{"formula": "CrRhO4", "sg": "I4_1md, no. 109", "xc": "r2SCAN+U", "electric field gradient V_zz at Cr [×10²¹ V/m²]": -5.16, "EFG asymmetry parameter η at the Cr site": 0.21, "absolute value of the nuclear quadrupole coupling constant of chromium [MHz]": 18.7, "maximum chromium nuclear quadrupole resonance (NQR) frequency [MHz]": 9.43, "electric field gradient V_zz at Rh [×10²¹ V/m²]": -6.55, "EFG asymmetry parameter η at the Rh site": 0.87}
{"formula": "La2Pt3AuSi4", "sg": "P-4m2, no. 115", "xc": "r²SCAN", "Im ε_inter at ħω = 3 eV": 11, "Im ε_inter at ħω = 5 eV": 8.7}
{"formula": "Zr3Rh4", "sg": "R-3", "xc": "r²SCAN", "spectral reflectance R(λ) at 450 nm [%]": 49, "spectral reflectance R(λ) at 550 nm [%]": 51, "spectral reflectance R(λ) at 633 nm [%]": 54, "spectral reflectance R(λ) at 650 nm [%]": 54}
{"formula": "K2NaUBr8", "sg": "P2/m, no. 10", "xc": "r2SCAN+U", "formation enthalpy [eV atom⁻¹]": -1.60}
{"formula": "Sr2Ca2Zn3", "sg": "R-3m", "xc": "r²SCAN", "density of states at the Fermi energy [per eV per atom]": 0.58}
{"formula": "Sc2FeCu", "sg": "P4/mmm, no. 123", "xc": "r²SCAN", "spectral reflectance R(λ) at 450 nm [%]": 41, "spectral reflectance R(λ) at 550 nm [%]": 46, "spectral reflectance R(λ) at 633 nm [%]": 48, "spectral reflectance R(λ) at 650 nm [%]": 50}
{"formula": "Sr2Ga7Si", "sg": "P-4m2, no. 115", "xc": "r²SCAN", "modulus of rigidity [GPa]": 29.8, "E [GPa]": 76.5, "negative ratio of transverse to axial strain": 0.29, "density ρ [g/cc]": 5.51, "inverse volume compressibility [GPa]": 59.4, "universal elastic anisotropy (A_U)": 1.5}
{"formula": "SrNb2O6 (strontium metaniobate)", "sg": "P-31m, no. 162", "xc": "r²SCAN", "modulus of rigidity [GPa]": 43.4, "E [GPa]": 114, "negative ratio of transverse to axial strain": 0.31, "density ρ [g/cc]": 4.73, "inverse volume compressibility [GPa]": 87.4, "universal elastic anisotropy (A_U)": 1.7, "lab value": "SrNb2O6 (monoclinic, P21/c): density 5.11 g/cm³ (298 K)"}